Computed values

Formula; Symmetry; System; Functional; Remark; Result; experiment
triclinic SrCl₄; P-1, triclinic; (100) facet, 15.3 Å film; DFT-PBEsol; -; E_surf 0.16 J m-2; -
orthorhombic MgPd₂As; Pnma, orthorhombic; -; DFT-PBEsol; -; calculated bandgap 0.00 eV; -
monoclinic PtCu₃Zn; C2/m, monoclinic; (100) facet, 8.2 Å film; rMS-RPBEl; doubtful: it includes the strain energy of another functional's geometry; E_surf 1.43 J m-2; -
orthorhombic SrZnOTe; Cmc2₁, orthorhombic; (100) facet, 4.2 Å film; hybrid DFT (HSE06); -; ionization energy 5.54 eV; -
monoclinic CsRbIn₂O₂; Cm, monoclinic; neutral indium vacancy (VIn) (site 2 of 2), 36-atom cell, from the pure elements; SevenNet-l3i5 (machine-learned potential); -; formation enthalpy 0.46 eV; -
tetragonal UMn₄P₂; P4₂/mnm, tetragonal; (100) facet, 3.5 Å film; DFT-PBEsol; doubtful; E_surf 2.70 J m-2; -
monoclinic Ag₂TeS₃; Cc, monoclinic; -; r²SCAN+rVV10; -; "calculated width of the largest electronic gap close to E_F 1.288 eV; calculated electronic gap between occupied and empty levels 1.288 eV"; -
rhombohedral In₈P₃Sb₅; R3m, rhombohedral; neutral indium vacancy (VIn) (site 8 of 8), 48-atom cell, from the pure elements; DFT (r2SCAN); doubtful; formation enthalpy 3.08 eV; -
triclinic Sn₄Si₄C₃Ge₅; P1, triclinic; antimony-for-silicon substitution (SbSi) (site 1 of 4), 1 in 8; HSE03; -; density of states N(E) averaged over approximately E_F ± 0.4 eV 0.078 states/eV per atom; -
trigonal Sr₃Ti₂AlO₉; P-3m1, trigonal; neutral oxygen vacancy (VO) (next to 1 Al and 1 Ti), 45-atom cell, from the pure elements; WC; doubtful: it includes the strain energy of another functional's geometry; formation enthalpy 0.47 eV; -
Rb2In2As2O; C2/m; -; MACE-MPA-0 (machine-learned potential); -; V/N 28.1 Å^3/atom; -
rhombohedral Ti₂V₃Fe; R-3m, rhombohedral; -; DFT (r2SCAN); -; density of states N(E) averaged over approximately E_F ± 0.4 eV 1.038 states/eV per atom; -
monoclinic Hf₄GaN₂; P2₁/m, monoclinic; -; DFT (r2SCAN); -; density of states N(E) averaged over approximately E_F ± 0.4 eV 0.329 states/eV per atom; -
orthorhombic Mg₂C₃; Pnnm, orthorhombic; -; Hartree-Fock; -; bulk modulus B_0 94 GPa; Mg2C3 (β, monoclinic, C2/m): bulk modulus = 103 GPa
W2Mo3S9Se; -; sheet; DFT-PBEsol; doubtful; ionization energy 5.72 eV; -
tetragonal Y₂Sc₃In₂N₇; I4mm, tetragonal; oxygen-for-nitrogen substitution (ON) (next to 5 Sc and 1 Y), 14.3% O; DFT (r2SCAN); -; "a 3.317 angstrom; unit cell dimension c 32.41 angstrom; doped-site bond distance d_avg, averaged over the 6 nearest neighbours 2.333 angstrom; volumetric strain based on volume per atom -0.560 %"; -